Calculated properties

formula; space group; functional; remark; result
hexagonal MnCoSi; -; DFT (r2SCAN); -; "plasma frequency ωp 3.53 eV; Fermi-surface rms average of vF 3.63 ×10⁵ m/s; ρ0λ product 17.6 ×10⁻¹⁶ Ω m²; plasma frequency along the direction where it is lowest 1.37 eV; ωp,max 4.22 eV; resistivity–mean free path product along the best axis 12.7 ×10⁻¹⁶ Ω m²"
tetragonal YCoIrGe₂; I-4m2, no. 119; DFT (r2SCAN); metallic, and in good metals electrons carry most of the heat; "Pugh's ratio B/G 1.85; longitudinal speed of sound 4.94 km/s; shear-wave speed cs 2.77 km/s; average sound velocity 3.08 km/s; Debye characteristic temperature 359 K; κL,min 0.89 W/mK"
orthorhombic CaCo₂GeN; Cmcm, no. 63; DFT (r2SCAN); -; "elastic tensor component C44 66.4 GPa; elastic tensor component C55 92.2 GPa; elastic tensor component C66 72.8 GPa"
rhombohedral Lu; R-3m, no. 166; DFT (r2SCAN); -; product of resistivity and electron mean free path along the least favourable axis 49.9 ×10⁻¹⁶ Ω m²